DFT results

1. wurtzite GaN alloyed with Mg and W at 12.5% and 4.17% of the cation sites, respectively, 0 GPa, Ga₄₀Mg₆W₂N₄₈ quasirandom supercell, single configuration: DFT (LDA) (remark: not checked against measurements) lattice constant a 3.191 Å, lattice constant c 5.155 Å